Crystal	Case	Functional	Remark	Result
H₃O⁺-assisted cleavage of the Si–N bond of Si(NH₂)₃-NHSiH₃ (a Si3N4 model cluster) by HF in water	1 M pre-complexed etchant, +3 explicit H2O, associative route	ωB97M-V/C-PCM//B3LYP-D4	this method missed its lab check; in ωB97M-V/SMD it lies below a neighboring minimum, so is no barrier from that side	ΔG_TS4 relative to the sum of the isolated reactants (H transfer, T = 25 °C) -118.6 kJ mol⁻¹
Si–N bond scission by aqueous HF/HCl in the SiN_x model cluster SiF₃-NHSiH₃	1 M pre-complexed etchant, +3 explicit H2O, associative route	r2SCAN-D4/SMD//B3LYP-D4	this method missed its lab check	G_TS4 − ΣG(isolated reactants) at 25 °C (cleavage of the Si–N bond and transfer of H) 12.1 kJ mol⁻¹; Gibbs free energy of the product complex relative to the separated reactants at 25 °C -60.7 kJ mol⁻¹
H₃O⁺-assisted cleavage of the Si–N bond of Si(NH₂)₂(OH)-NHSiH₃ (a Si3N4 model cluster) by HF in water	1 M pre-complexed etchant, +3 explicit H2O, associative route	DLPNO-CCSD(T)/CBS//B3LYP-D4 plus ωB97M-V/SMD solvation	this method missed its lab check	ΔG(TS4) vs. separated reactants (3 H transfers, 25 °C) -75.0 kJ mol⁻¹; Gibbs free energy of the fourth intermediate (adduct) relative to the separated reactants at 25 °C -139.5 kJ mol⁻¹; ΔG of TS5 (Si–N cleavage) vs. separated reactants at 25 °C -115.8 kJ mol⁻¹; Gibbs free energy of the product complex relative to the separated reactants at 25 °C -154.0 kJ mol⁻¹
SiGe oxide etching by aqueous HF plus H₃O⁺ (cluster GeF₃-OSiH₃, Ge-O bond broken)	1 M pre-complexed etchant, +3 explicit H2O, associative route	LC-ωPBE-D3(BJ)/SMD//B3LYP-D4	this method missed its lab check; the vibrations don't confirm a saddle	Gibbs free energy of the fourth transition state (Ge-O bond cleavage) relative to the separated reactants at 25 °C 15.4 kJ mol⁻¹
aqueous cleavage of the Si-N bond of Si(SiH3)(NH2)2-NHSiH3 (a cluster model of silicon-rich nitride) by acid hydrolysis with H3O⁺	explicit solvation by 3 further H2O, 1 mol dm⁻³ etchant, by an associative mechanism	PBE0-D3(BJ)/SMD//B3LYP-D4	this method missed its lab check; no saddle was found, so a constrained structure stands in for it	Gibbs free energy of the fourth transition state (Si-N bond cleavage) relative to the separated reactants at 25 °C -32.0 kJ mol⁻¹
the aqueous cleavage of the Si-O bond of SiF3-OSi(OSiH3)3 (a cluster model of SiO2) by HF with H3O⁺	3 further explicit waters, etchant at 1 mol/L, its parts already together, associative path	ωB97M-V/C-PCM//B3LYP-D4	this method missed its lab check	Gibbs free energy of the fourth transition state (Si-O bond cleavage) relative to the separated reactants at 25 °C 67.0 kJ mol⁻¹; Gibbs free energy of the product complex relative to the separated reactants at 25 °C 55.7 kJ mol⁻¹
Si-Si cleavage reaction between F⁻(aq) and the SiH₂(SiH₃)-SiH₃ cluster model of silicon	1 further explicit water, etchant at 1 mol/L, associative path	ωB97M-V/SMD//B3LYP-D4	this method missed its lab check; with so few waters the separated reactants lie too high, so the etchant seems too reactive	ΔG_TS4 relative to the sum of the isolated reactants (H transfer, T = 25 °C) 52.1 kJ mol⁻¹; Gibbs free energy of the product complex relative to the separated reactants at 25 °C -63.2 kJ mol⁻¹
Si–O hydrolysis (cluster: Si(OSiH₃)F₂-OSiH₃, model for: SiO₂, reagent and solvent: water)	3 additional explicit water molecules, pure water, associative mechanism	ωB97M-V/SMD//B3LYP-D4	this method missed its lab check	Gibbs free energy of the fourth transition state (Si-O bond cleavage) relative to the separated reactants at 25 °C 43.2 kJ mol⁻¹; Gibbs free energy of the product complex relative to the separated reactants at 25 °C 27.4 kJ mol⁻¹
H₃PO₄-assisted hydrolysis of the Si–O bond in the SiO₂ cluster model Si(OH)F₂-OSiH₃ in aqueous solution	explicit solvation by 3 further H2O, 1 mol dm⁻³ etchant, by an associative mechanism	ωB97M-V/C-PCM//B3LYP-D4	this method missed its lab check	Gibbs free energy of the fourth transition state (Si-O bond cleavage) relative to the separated reactants at 25 °C 68.8 kJ mol⁻¹; Gibbs free energy of the product complex relative to the separated reactants at 25 °C 49.0 kJ mol⁻¹
hydrolytic silicon–silicon bond rupture facilitated by ethane-1,2-diamine in a SiH₂(SiH₃)-SiH₃ cluster representing silicon in aqueous medium	explicit solvation by 3 further H2O, 1 mol dm⁻³ etchant, by an associative mechanism	LC-ωPBE-D3(BJ)/SMD//B3LYP-D4	this method missed its lab check	ΔG_TS4 relative to the sum of the isolated reactants (H transfer, T = 25 °C) 75.6 kJ mol⁻¹; Gibbs free energy of the product complex relative to the separated reactants at 25 °C -34.0 kJ mol⁻¹
aqueous cleavage of the Si-N bond of SiF3-N(SiH3)2 (a cluster model of silicon nitride) by HO2⁻ (keeping its O-O bond)	explicit solvation by 3 further H2O, 1 mol dm⁻³ etchant, by an associative mechanism	ωB97M-V/SMD//B3LYP-D4	this method missed its lab check	Gibbs free energy of the fourth transition state (Si-N bond cleavage) relative to the separated reactants at 25 °C -50.3 kJ mol⁻¹; Gibbs free energy of the product complex relative to the separated reactants at 25 °C -82.4 kJ mol⁻¹
Si–O bond cleavage in Si(NH₂)₃-OSiH₃ (silicon oxynitride cluster model) by H2O in aqueous solution	3 additional explicit water molecules, pure water, associative mechanism	LC-ωPBE-D3(BJ)/SMD//B3LYP-D4	this method missed its lab check	ΔG‡ of TS4 measured from the separated reactants (Si–O bond-forming step, 25 °C) 47.1 kJ mol⁻¹; Gibbs free energy of the fourth intermediate (adduct) relative to the separated reactants at 25 °C -19.0 kJ mol⁻¹; ΔG of TS5 (Si–O cleavage) vs. separated reactants at 25 °C 28.1 kJ mol⁻¹; Gibbs free energy of the product complex relative to the separated reactants at 25 °C -22.2 kJ mol⁻¹
the aqueous cleavage of the Si-N bond of Si(NH2)2F-NHSiH3 (a cluster model of silicon nitride) by HF	3 further explicit waters, etchant at 1 mol/L, associative path	ωB97M-V/C-PCM//B3LYP-D4	this method missed its lab check; in ωB97M-V/SMD it lies below a neighboring minimum, so is no barrier from that side	ΔG_TS4 relative to the sum of the isolated reactants (H transfer, T = 25 °C) -33.4 kJ mol⁻¹
the aqueous cleavage of the Hf-O bond of Hf(OH)3-OSi(OH)3 (a cluster model of a silicate of Hf) by HF2⁻	3 further explicit waters, etchant at 1 mol/L, a path on which the metal first binds the new group	ωB97M-V/SMD//B3LYP-D4	this method missed its lab check; no saddle was found, so a constrained structure stands in for it; includes the metal's uptake of water; the metal may hold too few waters; forms with a further bridge, which can be much lower, were left out	Gibbs free energy of the fourth transition state (Hf-O bond cleavage) relative to the separated reactants at 25 °C -60.0 kJ mol⁻¹
H₃O⁺-assisted cleavage of the Si–N bond of Si(NH₂)₃-NH₂ (a Si3N4 model cluster) by H₃PO₄ in water	1 M pre-complexed etchant, +3 explicit H2O, associative route	ωB97M-V/C-PCM//B3LYP-D4	this method missed its lab check; in ωB97M-V/SMD it lies below a neighboring minimum, so is no barrier from that side	ΔG(TS4) vs. separated reactants (2 H transfers, 25 °C) -136.3 kJ mol⁻¹
aqueous cleavage of the Si-O bond of SiF3-OSi(CH3)3 (a cluster model of a silylated oxide or low-k film) by acid hydrolysis with H3O⁺	explicit solvation by 3 further H2O, 1 mol dm⁻³ etchant, by an associative mechanism	ωB97M-V/C-PCM//B3LYP-D4	this method missed its lab check; the vibrations don't confirm a saddle	Gibbs free energy of the fourth transition state (Si-O bond cleavage) relative to the separated reactants at 25 °C 88.5 kJ mol⁻¹
Si-C bond breaking by acid hydrolysis (H₃O⁺, aqueous) in the SiF₃-CH₃ cluster model of a low-dielectric-constant organosilicate	explicit solvation by 3 further H2O, 1 mol dm⁻³ etchant, by an associative mechanism	ωB97M-V/SMD//B3LYP-D4	this method missed its lab check; probably too high, as the hydronium must stay beside the bond	Gibbs energy of the fourth transition state relative to the separated reactants (Si-O forms, Si-C breaks and 3 H transfers, 25 °C) 185.1 kJ/mol; Gibbs free energy of the product complex relative to the separated reactants at 25 °C -27.8 kJ mol⁻¹
the aqueous cleavage of the In-As bond of In(OH)2(H2O)-AsH2 (a cluster model of InAs) by acetic acid	3 further explicit waters, etchant at 1 mol/L, a path on which the metal first binds the new group	LC-ωPBE-D3(BJ)/SMD//B3LYP-D4	this method missed its lab check; the vibrations don't confirm a saddle; includes the metal's uptake of water; the metal may hold too few waters	Gibbs free energy of the fourth transition state (In-As bond cleavage) relative to the separated reactants at 25 °C 11.8 kJ mol⁻¹
Ge–H oxidation reaction of GeF₃-H with the HO₂⁻ ion in aqueous solution	3 more waters included explicitly, 1 mol dm⁻³ etchant, oxidation proceeds stepwise	r2SCAN-D4/SMD//B3LYP-D4	this method missed its lab check	ΔG(TS4) vs. separated reactants (2 H transfers, 25 °C) -31.1 kJ mol⁻¹; Gibbs free energy of the fourth intermediate (adduct) relative to the separated reactants at 25 °C -32.9 kJ mol⁻¹; Gibbs energy of the fifth transition state relative to the separated reactants (H-O forms, Ge-H breaks and O-O breaks, 25 °C) -10.2 kJ/mol; Gibbs free energy of the product complex relative to the separated reactants at 25 °C -459.5 kJ mol⁻¹
aqueous cleavage of the Si-N bond of Si(NH2)3-NHSiH3 (a cluster model of silicon nitride) by water (helped by acetic acid)	explicit solvation by 3 further H2O, 1 mol dm⁻³ etchant, by an associative mechanism	ωB97M-V/C-PCM//B3LYP-D4	this method missed its lab check	Gibbs free energy of the fourth transition state (Si-N bond cleavage) relative to the separated reactants at 25 °C 11.2 kJ mol⁻¹; Gibbs free energy of the product complex relative to the separated reactants at 25 °C -85.3 kJ mol⁻¹
aqueous cleavage of the Al-O bond of Al(OH)2(H2O)-OSi(OH)3 (a cluster model of a silicate of Al) by HF2⁻ with NH4⁺	via initial addition of the incoming ligand to the metal, 1 M etchant as a preformed complex, 3 added explicit waters	r2SCAN-D4/SMD//B3LYP-D4	this method missed its lab check; in ωB97M-V/SMD it lies below a neighboring minimum, so is no barrier from that side; includes the metal's uptake of water; the metal may hold too few waters; forms with a further bridge, which can be much lower, were left out	Gibbs free energy of the fourth transition state (Al-O bond cleavage) relative to the separated reactants at 25 °C -53.0 kJ mol⁻¹
Si(NH₂)F₂-N(SiH₃)₂ + H₃O⁺ acid hydrolysis reaction in water (Si–N cleavage, silicon nitride cluster model)	explicit solvation by 3 further H2O, 1 mol dm⁻³ etchant, by an associative mechanism	PBE0-D3(BJ)/SMD//B3LYP-D4	this method missed its lab check	Gibbs free energy of the fourth transition state (Si-N bond cleavage) relative to the separated reactants at 25 °C 19.6 kJ mol⁻¹; Gibbs free energy of the product complex relative to the separated reactants at 25 °C -48.7 kJ mol⁻¹
H₃PO₄-mediated Si–N bond cleavage in the Si(NH₂)₂F-N(SiH₃)₂ cluster model of SiN_x in water	explicit solvation by 3 further H2O, 1 mol dm⁻³ etchant, by an associative mechanism	LC-ωPBE-D3(BJ)/SMD//B3LYP-D4	this method missed its lab check; in ωB97M-V/SMD it lies below a neighboring minimum, so is no barrier from that side	ΔG_TS4 relative to the sum of the isolated reactants (H transfer, T = 25 °C) -79.8 kJ mol⁻¹
H₃PO₄-mediated Si–N bond cleavage in the Si(NH₂)₂F-NHSiH₃ cluster model of SiN_x in water	1 further explicit water, etchant at 1 mol/L, associative path	r2SCAN-D4/SMD//B3LYP-D4	this method missed its lab check; in ωB97M-V/SMD it lies below a neighboring minimum, so is no barrier from that side	ΔG_TS4 relative to the sum of the isolated reactants (H transfer, T = 25 °C) -84.2 kJ mol⁻¹; relative Gibbs energy of TS5 (H transfer, 25 °C, separated reactants = 0) -92.5 kJ mol⁻¹
the aqueous cleavage of the Si-O bond of SiF3-OSi(OH)3 (a cluster model of SiO2) by OH⁻ with N(CH3)4⁺	3 further explicit waters, etchant at 1 mol/L, its parts already together, associative path	ωB97M-V/C-PCM//B3LYP-D4	this method missed its lab check; the vibrations don't confirm a saddle	Gibbs free energy of the fourth transition state (Si-O bond cleavage) relative to the separated reactants at 25 °C -47.8 kJ mol⁻¹
reaction of the H₂PO₄⁻ anion with SiF₃–OSiH₃ (model compound for SiO₂) that cleaves the Si–O linkage in water	explicit solvation by 3 further H2O, 1 mol dm⁻³ etchant, by an associative mechanism	PBE0-D3(BJ)/SMD//B3LYP-D4	this method missed its lab check; in ωB97M-V/SMD it lies below a neighboring minimum, so is no barrier from that side	ΔG_TS4 relative to the sum of the isolated reactants (H transfer, T = 25 °C) 2.4 kJ mol⁻¹
the aqueous cleavage of the Si-O bond of SiF3-OSi(OH)3 (a cluster model of SiO2) by water (helped by H2SO4)	3 further explicit waters, etchant at 1 mol/L, its parts already together, associative path	PBE0-D3(BJ)/SMD//B3LYP-D4	this method missed its lab check; the vibrations don't confirm a saddle	Gibbs free energy of the fourth transition state (Si-O bond cleavage) relative to the separated reactants at 25 °C 43.5 kJ mol⁻¹
reaction of the HF₂⁻ anion with NbO(OH)₂–ONbO(OH)₂ (model compound for Nb₂O₅) that cleaves the Nb–O linkage in water	3 extra explicit H2O, [etchant] = 1 M, incoming ligand coordinates to the metal first	LC-ωPBE-D3(BJ)/SMD//B3LYP-D4	this method missed its lab check; includes the metal's uptake of water; the metal may hold too few waters; forms with a further bridge, which can be much lower, were left out	Gibbs free energy of the fourth transition state (Nb-O bond cleavage) relative to the separated reactants at 25 °C -39.4 kJ mol⁻¹; Gibbs free energy of the product complex relative to the separated reactants at 25 °C -41.9 kJ mol⁻¹
aqueous-phase OH⁻ attack cleaving the Si–O linkage of a SiF₃-OAs(OH)₂ cluster representing arsenic-doped oxide	explicit solvation by 3 further H2O, 1 mol dm⁻³ etchant, by an associative mechanism	ωB97M-V/SMD//B3LYP-D4	this method missed its lab check; in ωB97M-V/SMD it lies below a neighboring minimum, so is no barrier from that side	ΔG_TS4 relative to the sum of the isolated reactants (H transfer, T = 25 °C) -17.7 kJ mol⁻¹; Gibbs energy of the fifth transition state relative to the separated reactants (Si-O breaks and H transfer, 25 °C) -20.8 kJ/mol
aqueous cleavage of the Si-O bond of Si(OPO(OH)2)(OSiH3)2-OSiH3 (a cluster model of SiO2) by water	3 additional explicit water molecules, pure water, associative mechanism	PBE0-D3(BJ)/SMD//B3LYP-D4	this method missed its lab check	Gibbs free energy of the fourth transition state (Si-O bond cleavage) relative to the separated reactants at 25 °C 41.3 kJ mol⁻¹; Gibbs free energy of the product complex relative to the separated reactants at 25 °C -11.7 kJ mol⁻¹
H₃PO₄-assisted hydrolysis of the Si–N bond in the silicon oxynitride cluster model Si(OSiH₃)(NH₂)₂-NHSiH₃ in aqueous solution	explicit solvation by 3 further H2O, 1 mol dm⁻³ etchant, by an associative mechanism	LC-ωPBE-D3(BJ)/SMD//B3LYP-D4	this method missed its lab check; in ωB97M-V/SMD it lies below a neighboring minimum, so is no barrier from that side	ΔG_TS4 relative to the sum of the isolated reactants (H transfer, T = 25 °C) -54.5 kJ mol⁻¹
Si–Si bond cleavage in the silicon cluster model Si(SiH₃)F₂-SiH₃ by HF₂⁻ in the presence of NH₄⁺ in aqueous solution	1 M pre-complexed etchant, +3 explicit H2O, associative route	PBE0-D3(BJ)/SMD//B3LYP-D4	this method missed its lab check; in ωB97M-V/SMD it lies below a neighboring minimum, so is no barrier from that side	ΔG(TS4) vs. separated reactants (2 H transfers, 25 °C) 38.1 kJ mol⁻¹